Ca5SeS4 (C2/m, no. 12), V_Se center / r2SCAN with HSE06 band edges (remark: further charges may be stable) / photoluminescence linewidth at room temperature for recombination of a conduction-band electron with the defect in charge state +2 0.41 eV
zinc-blende AlN, Mg_Al center / r2SCAN with HSE06 band edges (remark: further charges may be stable) / photoluminescence linewidth at room temperature for recombination of a conduction-band electron with the defect in charge state 0 0.56 eV
CuP2Se (Pbca), As on Se's site / r2SCAN+rVV10 with HSE06 band edges / photoluminescence linewidth at room temperature for recombination of a conduction-band electron with the defect in charge state 0 0.20 eV
CdZn3Se4 (P-43m), Li on Cd's site / r2SCAN with HSE06 band edges (remark: further charges may be stable) / photoluminescence linewidth at room temperature for recombination of a conduction-band electron with the defect in charge state 0 0.37 eV